wurtzite Al0.917Yb0.083N, 180° domain wall, (11-20) wall plane, armchair IDB, one randomly generated alloy supercell, N = 240 sites
functional: HSE06 on r2SCAN+rVV10 geometries
remark: not checked against measurements
γ_DW: 246 mJ/m²
mean ΔE_DW,mig (flat wall, single step): 273 mJ/m²

wurtzite MgSe, 180° domain wall, (31-40) wall plane, IDB*-type boundary kinked every 3½ cells, advancing by displacement of its kinks, biaxially strained by +3% in the plane normal to the polar axis
functional: r2SCAN+rVV10
remark: not checked against measurements
γ_DW: 68.1 mJ/m²
domain-wall motion barrier per unit wall area: 32.3 mJ/m²
field needed to eliminate the energy barrier to moving the whole wall at 0 K: 15 MV/cm
ΔP between the adjacent domains: 89.6 μC cm⁻²

180° (10-10) domain wall in the R3c phase of LiTaO3, X DW, +2% biaxial strain ⊥ P_s
functional: r2SCAN meta-GGA
remark: not checked against measurements
γ_DW: 80.9 mJ/m²
domain-wall motion barrier per unit wall area: 8.9 mJ/m²
ΔP between the adjacent domains: 114.5 μC cm⁻²

wurtzite AlN, 180° domain wall, (31-40) wall plane, IDB*-type boundary kinked every 3½ cells, advancing by displacement of its kinks, biaxially strained by -4% in the plane normal to the polar axis
functional: GGA-PBEsol
remark: not checked against measurements
γ_DW: 337.9 mJ/m²
domain-wall motion barrier per unit wall area: 209.0 mJ/m²
ΔP between the adjacent domains: 308.6 μC cm⁻²

180° ferroelectric domain wall parallel to (010) in the polar orthorhombic (Pca2_1) phase of HfO2, tetragonal pattern retained, polar layers in registry, ε_a = -3% and ε_b = 0% normal to the polar axis
functional: HSE06 on r2SCAN+rVV10 geometries
remark: not checked against measurements
γ_DW: 408.2 mJ/m²
areal energy barrier for the whole domain wall to move by one step, oxygen not leaving its cation tetrahedron: 35.8 mJ/m²

180° DW on (100) in tetragonal PbTi0.833Hf0.167O3, one randomly generated configuration with 180 sites
functional: LDA on r2SCAN+rVV10 geometries
remark: not checked against measurements
γ_DW: 165 mJ/m²

180° DW on (100) in tetragonal PbTi0.500Hf0.500O3, one randomly generated configuration with 180 sites
functional: r2SCAN on r2SCAN+rVV10 geometries
remark: not checked against measurements
γ_DW: 94 mJ/m²
mean ΔE_DW,mig (flat wall, single step): 16 mJ/m²

wurtzite ZnO, 180° domain wall, (11-20) wall plane, (11-20) armchair IDB, ε_xx = ε_yy = -4% with z ∥ c
functional: LDA on r2SCAN+rVV10 geometries
remark: not checked against measurements
γ_DW: 279.5 mJ/m²
domain-wall motion barrier per unit wall area: 244.0 mJ/m²

the 180° domain wall on (100) in polar orthorhombic (Pca21) Hf0.5Zr0.5O2, with the tetragonal pattern reversed and the polar layers in register, cations ordered in planes that alternate along c, at -1% biaxial strain across the polar axis
functional: r2SCAN meta-GGA
remark: not checked against measurements
γ_DW: 228.4 mJ/m²
barrier for the whole wall to move one step with oxygen crossing the cation plane: 38.4 mJ/m²
change in polarisation across the wall, with O crossing the cation plane: 135.1 μC cm⁻²

wurtzite Al0.917Y0.083N, 180° domain wall, (21-30) wall plane, IDB* with kinks 2.5 u.c. apart, migration step = shift of the existing kinks, one random sample, N = 216 sites
functional: r2SCAN on r2SCAN+rVV10 geometries
remark: not checked against measurements
γ_DW: 257 mJ/m²

the 180° domain wall on (10-10) in wurtzite MgTe, the zigzag inversion boundary IDB*
functional: RPA@r2SCAN on r2SCAN+rVV10 geometries
remark: not checked against measurements; in a short cell, with convergence untested
γ_DW: 74 mJ/m²
domain-wall motion barrier per unit wall area: 168.0 mJ/m²

wurtzite Al0.500Mg0.250Zr0.250N, 180° domain wall, (11-20) wall plane, armchair IDB, one randomly generated alloy supercell, N = 240 sites
functional: r2SCAN on r2SCAN+rVV10 geometries
remark: not checked against measurements; the walls aren't all flat
γ_DW: 168 mJ/m²
mean ΔE_DW,mig (flat wall, single step): 106 mJ/m²

the 180° domain wall on (10-10) in wurtzite Zn0.917Ca0.083O, the zigzag inversion boundary IDB*, one random arrangement of 216 sites
functional: HSE06 on r2SCAN+rVV10 geometries
remark: not checked against measurements
γ_DW: 115 mJ/m²
mean ΔE_DW,mig (flat wall, single step): 225 mJ/m²

180° (10-10) domain wall in the R3c phase of LiNbO3, the X wall
functional: LDA on r2SCAN+rVV10 geometries
remark: not checked against measurements; the cell's two walls differ
γ_DW: 136.5 mJ/m²
domain-wall motion barrier per unit wall area: 20.0 mJ/m²

180° DW on (110) in tetragonal BaTiO3, with a and b clamped to SrTiO3
functional: GGA-PBEsol
remark: not checked against measurements
γ_DW: 19.5 mJ/m²
domain-wall motion barrier per unit wall area: 39.3 mJ/m²
ΔP between the adjacent domains: 83.7 μC cm⁻²

wurtzite Al0.500Sc0.250Y0.250N, 180° domain wall, (10-10) wall plane, IDB* zigzag wall, one random alloy configuration, 216-site supercell
functional: r2SCAN on r2SCAN+rVV10 geometries
remark: not checked against measurements
γ_DW: 151 mJ/m²
mean ΔE_DW,mig (flat wall, single step): 223 mJ/m²